DFT results

With MACE-MPA-0 (machine-learned potential), we obtain for SnSi$_3$ (P1) an energy of mixing from Si and Sn in the P43212 structure of 99.43 meV/atom.
With EAM (force field), we obtain for the (100) surface plane of Au$_8$Al (C2/m) (film thickness 13.2 Å) a surface energy of 1.2 J/m².
With r²SCAN, we obtain for a film with its surfaces parallel to the (010) planes of thallium(I) fluoride (slab thickness of about 9 Å) an electron affinity of 2.5 eV.
With DD-r2SCANH, we obtain for Mn at the Ga position (site 1 of 2) in hexagonal gallium(III) sulfide (1 in every 12 substituted) a calculated gap between filled and empty levels of 1.953 eV, a net spin moment of the cell of 4 μB and a largest spin moment on one atom of 4.431 μB.
With LDA, we obtain for a neutral Sb antisite on the Bi site (site 1 of 3) in Bi$_5$Sb$_7$ (Cm) (36-atom supercell) a calculated gap between filled and empty levels of 0.000 eV.
Calculations on Fe at the Ir position in MgScIrNi (F$\bar{4}$3m) (1 in every 8 substituted) with PBEsol yield a substitution energy of 2.1 eV.
With PBEsol, we obtain for ZrTa3Ga2 (Fmm2) a density of states within about 0.4 eV of the Fermi level of 0.486 states/eV per atom.
With HSE06, we obtain for the (010) surface plane of NbW$_3$Mo (Fmm2) (film thickness 6.7 Å) (remark: doubtful: it includes the strain energy of another functional's geometry) a surface energy of 3.5 J/m².